DFT results

[HSE] TlGeP (P3m1): calculated E_gap = 0.00 eV
[r²SCAN] Fe2AlSi (P4/mmm): electronic density of states near the Fermi level (within about 0.4 eV) = 0.808 states/eV per atom
[SG4] Ag2POF5 (Imm2): ⟨ε_∞⟩ = 2.377, static refractive index n(0) averaged over directions = 1.542
[r²SCAN] ScIn2N3 (Imm2): a = 3.520 Å, unit-cell parameter b = 10.52 Å, unit-cell edge length c = 4.946 Å, theoretical density = 5.740 g/cm³, average nearest-neighbour interatomic distance = 2.125 Å